Calculated properties

With DFT-PBEsol, we obtain for ScZrCu2 (P4mm) a bulk modulus K of 105 GPa.
Calculations on Ba2LaNbO6 (I4/m) (-1.6% uniaxial strain along [100]) with PET-OMAD-S (machine-learned potential) (remark: without LO-TO splitting) yield a maximum zone-center phonon frequency (no LO-TO splitting) of 738 cm-1.
Calculations on Zr3SSeTe4 (P3m1) (+2% biaxial strain in the (0001) plane) with rVV10 yield an electronic density of states near the Fermi level (within about 0.2 eV) of 0.201 states/eV per atom, an E(ε) − E(0) of 5.897 meV/atom and an average in-plane normal stress (+ tensile, − compressive) of 1.577 GPa.
Calculations on PbSi6C7 (R3m) with rVV10 yield a theoretical direct band gap of 0.878 eV.